Crystal & Space group & Method & Remark & Result \\
\hline
SnPb₂SrTe₄ & P2/m, monoclinic & hybrid DFT (HSE06) & - & average volume per atom 34.9 A^3/atom \\
CrVO4-type GaPO₄ & Cmcm, orthorhombic & DFT (r2SCAN) & without LO-TO splitting & maximum zone-center phonon frequency (no LO-TO splitting) 1172 cm-1 \\
Rh₃V₂Mg & P4/mmm, tetragonal & OFR2 & doubtful: it includes the strain energy of another functional's geometry & formation energy from the elements -0.41 eV per atom \\
Sc2InSe & R-3m & PET-MAD-S 1.6 (machine-learned potential) & - & bulk modulus K 73 GPa \\